First-principles data

Q: What does DFT (PBEsol) give for BiNbO$_{6}$Sr$_{2}$ (space group P4/mmm)?
A: The ΔE$_{f}$ is -2.31 eV atom⁻¹.